SnGeIn₄Te₈ (C2/m, monoclinic), free-standing 2D crystal, 2L; r2SCAN+rVV10; ionisation energy 5.2 eV